According to RPBE//r2SCAN+rVV10, diamond(100)(2×1) + 19.8 Cl/nm², adsorbed on the bare symmetric-dimer surface (1.01 nm² cell) (remark: a rebuilt layer, which a real surface needn't reach; r2SCAN+rVV10 missed its lab check on level shifts; r2SCAN+rVV10's magnetism here may be an artefact) has a shift of the vacuum level from the unmodified surface (against the potential deep in the slab) of 0.13 eV.
At the r2SCAN+rVV10 level, initially unpassivated InP(110) with iodine adsorbed to an areal density of 8.2 atoms/nm² (1.47 nm² cell) (remark: a rebuilt layer, which a real surface needn't reach; this method missed its lab check on level shifts) shows a shift of the vacuum level from the unmodified surface (against the potential deep in the slab) of 1.55 eV.
According to HSE06//r2SCAN+rVV10, Br-substituted β-Si3N4(0001) (rearranged, initially clean, 4.0 N replaced per nm², 3 Br per replaced N) (1.50 nm² cell) (remark: a rebuilt layer, which a real surface needn't reach) has a shift of the vacuum level from the unmodified surface (against the potential deep in the slab) of 0.22 eV.
According to RPBE//r2SCAN+rVV10, S-substituted monoclinic WO3(001) (0.9 O/nm² replaced, initially bare surface) (1.08 nm² cell) has a shift of the vacuum level from the unmodified surface (against the potential deep in the slab) of -0.20 eV.
According to rev-vdW-DF2//r2SCAN+rVV10, GaN(10-10), with one NH2 on each top Ga and one H on each top N, after replacing 1.0 NH2 per nm² by F (0.99 nm² cell) has a shift of the vacuum level from the unmodified surface (against the potential deep in the slab) of 0.29 eV.
At the RPBE//r2SCAN+rVV10 level, HBr-covered Si(100), 6.8 molecules/nm² adsorbed on the clean p(2×2) buckled-dimer reconstruction (1.18 nm² cell) (remark: a rebuilt layer, which a real surface needn't reach; r2SCAN+rVV10 missed its lab check on level shifts) shows a shift of the vacuum level from the unmodified surface (against the potential deep in the slab) of 0.30 eV.
According to HSE06//r2SCAN+rVV10, partially F-substituted Ge(100)-(2×1) with one OH and one H per dimer and all OH on the same side of the row, 2.3 OH nm⁻² exchanged for F (1.28 nm² cell) (remark: r2SCAN+rVV10 missed its lab check on level shifts) has a shift of the vacuum level from the unmodified surface (against the potential deep in the slab) of 0.78 eV.
At the RPBE//r2SCAN+rVV10 level, the TiO2-terminated (001) face of tetragonal SrTiO3, bare to begin with, after each of 7.4 O per nm² is replaced by 2 Cl (1.21 nm² cell) (remark: a rebuilt layer, which a real surface needn't reach) shows a shift of the vacuum level from the unmodified surface (against the potential deep in the slab) of 1.29 eV.